First-principles data

DFT-PBEsol predicts that Co substituting for Cu in Cu6GaO8 (space group I4/mmm) (1 in 12) (remark: doubtful) has a substitution energy of -0.6 eV.
DFT-PBEsol predicts that monoclinic strontium bismuth bromide (Sr4BiBr5) (space group C2/m) has an average electron effective mass of 0.30 m_0.
N12-SX predicts that a two-dimensional crystal of monoclinic BrCoTe (space group C2/m) (thickness of 3 layers) has a calculated band-gap energy of 1.6 eV.
DFT-HSE06 gives sinoite (N2OSi2) a threshold energy for strong absorption (10 per micrometer) of 8.209 eV, an optical reflectivity at a wavelength of 589 nm of 7.187 %, an index of refraction n for 589 nm light of 1.733, a k (589 nm) of 0.000, an index of refraction n for 193 nm light of 1.941 and a k (193 nm) of 0.000. Measurements on it find a refractive index of 1.74 (sinoite, at 589 nm, least principal value).